formula	symmetry	case	theory	remark	smallest-magnitude principal value of the ⁶⁹Ga hyperfine tensor [MHz]	⁶⁹Ga principal hyperfine coupling constant (second largest in magnitude) [MHz]	largest-magnitude principal value of the ⁶⁹Ga hyperfine tensor [MHz]
wurtzite GaN	P63mc	In on Ga's site next to Zn on Ga's site, charge 0, spin 1/2, about Cs symmetry, nucleus: Ga with 4 N at 1.91 to 1.95 Å, 3.8 Å from the atom with the most spin, mean of 2 alike	HSE06	the isotropic part lacks core polarization	-28.6	-29.1	-30.5